First-principles data

* gas-phase oxidative addition IrCp(CO) + NH3 → IrH(NH2)Cp(CO): ωB97M-V//ωB97X-D3(BJ) singlet-path transmission coefficient κ (Eckart tunneling, highest TS, 100 °C) 1, singlet-path transmission coefficient κ (Eckart tunneling, highest TS, 200 °C) 1, singlet-path transmission coefficient κ (Eckart tunneling, highest TS, 300 °C) 1, singlet-path transmission coefficient κ (Eckart tunneling, highest TS, 400 °C) 1
* amorphous TiO2 with 4.1 OH per nm², reaction O-H* + butanal → O-(butanal·H)*, 1.46 nm² cell: r2SCAN+rVV10 (remark: not checked against measurements; one patch of a glass that a learned potential made) ΔE, separated reactants → adsorbed products -1.00 eV
* α-quartz silica, complex of a B substitutional on Si and a F interstitial defect, charge state -1, C1 symmetry: DFT-r2SCAN average distance between the defect B atom and 3 neighboring O atoms 1.365 angstrom, length of the defect's F-Si bond 1.638 angstrom, net μ_spin 1 μB
* L12 NbRu3 (Pm-3m): DFT-HSE06 (remark: not checked against measurements; this method has a lower state, which isn't used) SF, summed over both spins 62.3 Å⁻², mean Fermi velocity vF 7.52 ×10⁵ m/s, density of states at the Fermi level 0.833 states/(eV atom)
* t-HfO2 (110) slab in vacuum (P42/nmc, 6 cation layers), Miller indices refer to a 3.6 × 3.6 × 5.2 Å cell, 1 O per 26 Å² cell on each surface replaced by 2 Cl each: r2SCAN+rVV10 (remark: not checked against measurements; the film left that phase as it relaxed, and what it became depends on the search) ECoN in cation layer 1 from the surface (mean of both sides) 5.4, ECoN in cation layer 2 from the surface (mean of both sides) 6.5, ECoN in cation layer 3 from the surface (mean of both sides) 6.7
* an isolated pair of neutral Mn and Ta atoms, lowest electronic state found, spin-unrestricted: scalar-relativistic PBE0 (remark: unlike r2SCAN's) number of spin-up minus spin-down electrons with the atoms 0.7 Å apart 0.00
* Y on the Hf sublattice at the 180° domain boundary on (010) in polar orthorhombic Hf0.5Zr0.5O2 (Pca2_1, No. 29), with the tetragonal pattern kept and the polar layers in register, cations ordered in planes that alternate along c, at -2% biaxial strain across the polar axis, charge -1, defect at (0, 0, 0) of the non-polar parent's cell, one defect per 53 Å² of wall, wall moving with oxygen staying in its cation tetrahedron: r2SCAN on r2SCAN+rVV10 geometries (remark: not checked against measurements) DW migration barrier, defect-free, same wall area 0.078 eV
* ZnTe (F-43m), Al on Zn's site: DFT-HSE06 (remark: spin-orbit coupling matters here, and is left out; a charge may not be stable; this method missed its lab check) transition level (1+/1-) above Ev 2.24 eV, transition level (1+/1-) below Ec 0.08 eV
* otherwise H-covered Si(110), band of the antisymmetric deformation of CH3 bonded to Si (2 modes per cell) at the reacting site after the step SiH3CH3(g) → SiH2CH3* + H* (at two bonded surface atoms (bare Si and bare Si)), 1.3 nm² cell: DFT-PBEsol (remark: the product may have lower forms) intensity-weighted harmonic frequency ΣI_iω_i/ΣI_i 1376 cm-1
* non-crystalline In–Ga–Zn oxide with [In]:[Ga]:[Zn] = 2:1:1, Zn atom (neighbours O at 1.95, 1.99, 2.03 and 2.46 Å; H at 1.70 Å; nearest metal Zn at 2.92 Å; 1.7 Å from the defect) at an O vacancy holding one H (charge +1; as H on metal; the missing O was bonded to 1 In, 1 Ga and 2 Zn; nearest metals In at 1.9 Å, Zn at 2.0 Å, Zn at 2.1 Å, Ga at 2.2 Å and Ga at 3.6 Å): HSE06 ΔSCF on r2SCAN geometries (remark: not checked against measurements; a learned potential made the glass; without the cell's charged background, about 0.2 eV higher per unit of positive charge) Zn 2p core-level binding energy shift relative to the Zn average in the defect-free film 0.18 eV
* gallium nitride, complex of a Si substitutional on Ga and a missing Ga atom, -1 charge state, S = 1/2, symmetry close to C1: DD-PBE0 on HSE06 geometries combined contribution of all gallium atoms to the net spin magnetisation -0.01 electrons, combined contribution of all nitrogen atoms to the net spin magnetisation 1.01 electrons, combined contribution of all silicon atoms to the net spin magnetisation 0.00 electrons
* Ir(cyclo[CCH2CH2CHCHCH2CH2CH])(MeCp) adsorbed on Ir(111): RPBE//rev-vdW-DF2 (remark: the same calculation in rev-vdW-DF2 missed its lab check) formation energy w.r.t. Ir(s) + CH4(g) + H2(g) 16.49 eV
* AlN in the amorphous state, reaction Al-N + NH3 → Al-NH2 + H-N of one molecule with one Al-N bond, at one 2.06 Å bond picked as typical, with the attacked Al bonded to 4 N, and the leaving N to 5 Al at angles of 90°, 96°, 110° and 154° to the bond: PBE0-D3(BJ) on r2SCAN+rVV10 geometries (remark: a learned potential made the glass) calculated zone-center band gap of the bare supercell before adding the molecule 4.14 eV
* clean Cu(111) surface, reaction PhPO3H2 → C6H6O3P* + H* (by C-H scission; PhPO3H2 = phenylphosphonic acid), surface cell area 0.88 nm²: optB88-vdW//r2SCAN+rVV10 (remark: r2SCAN+rVV10 missed its lab check on barriers) activation barrier relative to the adsorbed state 1.98 eV, transition-state energy referenced to the reactants at infinite separation 0.75 eV
* the first transition state in the aqueous cleavage of the Si-N bond of Si(NH2)3-NH2 (a cluster model of silicon nitride) by H2PO4⁻, 3 further explicit waters, etchant at 1 mol/L, associative path; at this point: Si-O forms: ωB97M-V/SMD//B3LYP-D4 WBI of the Si–N bond to the leaving group 0.87, central Si atomic charge (IAO) 1.73 e, leaving N atom charge (IAO) -1.03 e, Wiberg bond index (WBI) for the incipient Si–O bond 0.23
* non-crystalline In–Ga–Zn oxide with [In]:[Ga]:[Zn] = 2:1:2, O atom (bonded to 2 In and 2 Zn at 1.94 to 2.20 Å), quenched structure 3, no defects: DFT-r2SCAN (remark: such values missed their lab check; a learned potential made the glass) ¹⁷O quadrupole coupling constant (C_Q) -0.79 MHz, electric field gradient asymmetry parameter 0.36
* isolated system of two neutral bismuth atoms, unrestricted formalism, lowest electronic state obtained: scalar-relativistic r2SCAN number of spin-up minus spin-down electrons with the atoms 0.45 Å apart 0.00, number of spin-up minus spin-down electrons with the atoms 0.5 Å apart 4, number of spin-up minus spin-down electrons with the atoms 0.6 Å apart 0.00, number of spin-up minus spin-down electrons with the atoms 0.8 Å apart 4, number of spin-up minus spin-down electrons with the atoms 1 Å apart 0.00, number of spin-up minus spin-down electrons with the atoms 1.1 Å apart 0.00
* hydroxylated α-Al2O3(0001), with 15.3 bridging OH per nm², after adsorbing 5.8 HF per nm², removal of one surface atom as H2O(g), 1.37 nm² cell: RPBE//r2SCAN+rVV10 (remark: not checked against measurements; a rebuilt layer, which a real surface needn't reach; an upper bound) lowest removal energy found among the sites, with any ligands supplied by the surface 0.39 eV
* amorphous In-Ga-Zn oxide (In:Ga:Zn = 3:1:2), O atom (neighbours Zn at 1.96 Å (which has 5 O), In at 2.19 Å (5 O), In at 2.22 Å (6 O), In at 2.41 Å (5 O); 2.69 Å from the defect) at interstitial H (charge 0; as H on metal; nearest metals In at 2.4 Å, Zn at 2.7 Å, Zn at 2.8 Å, Zn at 3.0 Å and In at 3.1 Å): DFT-r2SCAN (remark: a learned potential made the glass; the structure isn't a minimum in HSE06; this form is never the stable one in HSE06) s-orbital spin population in the atom's PAW sphere 0.001 electrons, p-orbital spin population in the atom's PAW sphere 0.050 electrons
* β-BiPd, structure optimized with r2SCAN, axes chosen so that c > a > b: DFT-r2SCAN mean Fermi velocity vF 7.44 ×10⁵ m/s
* protolytic cleavage of a ligand from Al(CH3)3 by HN(CH3)2 yielding Al(N(CH3)2)(CH3)2 and CH4 in the gas phase: PW6B95-D3(BJ)//ωB97X-D3(BJ) (remark: the same calculation in ωB97M-V missed its lab check on activation energies) activation enthalpy ΔH‡ at 298 K for the singlet pathway from isolated reactants 8.7 kJ/mol
* gaseous Zn(tBu)2⁻, doublet, anion of: bis(tert-butyl)zinc: ωB97X-D3(BJ) (remark: the ion is at best metastable) zero point energy (ZPE) 6.514 eV
* gaseous TiCl3(OSiH3)⁻, doublet, anion of: trichloro(siloxo)titanium: ωB97X-D3(BJ) distance from the Ti centre to the nearest ligand Cl atom 2.302 angstrom, longest Ti–Cl distance from the central atom to a ligand 2.313 angstrom, distance between Ti and O 1.847 angstrom, smallest ∠(Cl–Ti–Cl) 108 deg, maximum Cl–Ti–Cl valence angle 110 deg, minimum bond angle θ(Cl–Ti–O) 99 deg
* interstitial H in a non-crystalline In-Ga-Zn mixed oxide (In:Ga:Zn = 5:1:3 by moles of metal), mean over samples: DD-PBE0 (remark: a learned potential made the glass; not checked against measurements; some of its traps are shallow in r2SCAN, and may ionise in a larger cell) (+1/-1) charge transition level below the conduction band minimum, between the most stable site of each charge state -0.63 eV
* SiF3N(CH3)2 adsorbed on Co/Si-terminated CoSi(100): detailed balance with unit sticking on rev-vdW-DF2 (remark: this method missed its lab check on binding energies) lg(k_des/s⁻¹) at T = 200 °C 9.5, lg(k_des/s⁻¹) at T = 300 °C 11.0, lg(k_des/s⁻¹) at T = 400 °C 12.0
* monoclinic P21/c ZrO2 with 6.25% cation-site Ba doping and 3.12% of O sites vacant for charge compensation, epitaxial constraint: polar phase (001), biaxial strain 0%, orientation of lowest energy for this phase, 1 SQS, Zr30Ba2O62: DFT-PBEsol (remark: not checked against measurements) εr^S (static, mean) 21.3, static relative permittivity perpendicular to the film plane, strain held fixed, long axis along the normal and twofold axis lying in the plane 18.1, direction-averaged optical permittivity 5.28, minimum principal value of the static relative permittivity tensor at fixed strain 17.6, intermediate principal static dielectric constant (strain-clamped) 23.0, maximum principal value of the clamped static dielectric tensor (constant strain) 23.3
* La5Ni6In11 (Cmmm), r2SCAN structure, axes c < a < b: HSE06 + Boltzmann transport with a constant mean free path (remark: the same calculation in r2SCAN missed its lab check; so anisotropic that a polycrystal's value can lie far from the mean) ordinary RH (B ∥ a, B → 0, 295 K) -4.57 ×10⁻¹⁰ m³/C, ordinary RH at 295 K (H ∥ b, low-field limit, negative if electron-like) 12.0 ×10⁻¹⁰ m³/C, 295 K low-field ordinary Hall coefficient (B along c, electrons negative, holes positive) -31.2 ×10⁻¹⁰ m³/C, direction-averaged ordinary low-field Hall coefficient RH at 295 K (negative for electrons) -7.90 ×10⁻¹⁰ m³/C
* O vacancy near the o-Hf0.5Zr0.5O2(100)/a-Al2O3 interface, site with 2 Al, 1 Hf and 1 Zr neighbors in amorphous Al2O3, 0.0 Å away from interface 1: DFT-r2SCAN (remark: one site in one model; shallow levels aren't counted; a lower structure may be missing) lowest-formation-energy charge state at the VBM of orthorhombic Hf0.5Zr0.5O2 2 e, most stable charge state for EF at the conduction band minimum of orthorhombic Hf0.5Zr0.5O2 0.00 e
* amorphous InGaZnO4 (cooled at 270 K/ps), Zn atom (neighbours O at 1.82, 1.87 and 1.99 Å; nearest metal Zn at 2.90 Å; 2.66 Å from the defect) at interstitial H (charge +1; as a hydroxyl; nearest metals Zn at 2.3 Å, In at 2.6 Å, Ga at 2.6 Å, Zn at 2.7 Å and In at 3.0 Å): HSE06 on r2SCAN geometries (remark: such values missed their lab check; a learned potential made the glass) QCC C_Q for Zn-67 53.1 MHz, electric field gradient asymmetry parameter 0.74
* aqueous etch step in which HF breaks the Si-N bond of Si(NH2)2-NH in silicon nitride modeled as the ring cluster Si(NH2)2NH(SiH2NH), 3 additional explicit water molecules, 1 M etchant, associative mechanism: ωB97M-V/C-PCM//B3LYP-D4 (remark: this method missed its lab check; probably overstates the barrier, as another protonated group would leave first; ωB97M-V's Si-N barriers are far below those from measured etch rates) ΔG‡(25 °C, largest rise from reactants or any earlier minimum) 21.0 kJ/mol, log10 of the per-bond transition state theory rate in s⁻¹ at 25 °C in 1 M etchant 9.1
* Mn5 cluster on W(110), not reacted with the substrate: DFT-PBEsol (remark: the same calculation in r2SCAN+rVV10 missed its lab check) energy of the heaped or upright form less the flat-lying form 1.17 eV
* CuAu-ordered GaAlAs2 (P-4m2), Cr on Al's site, an ordered alloy: DFT-r2SCAN minimum Cr–As interatomic distance in charge state +1 2.42 angstrom, Cr off-site displacement, q = +1 0.04 angstrom, minimum Cr–As interatomic distance in charge state 0 2.45 angstrom, Cr off-site displacement, q = 0 0.09 angstrom, minimum Cr–As interatomic distance in charge state -1 2.47 angstrom, Cr off-site displacement, q = -1 0.02 angstrom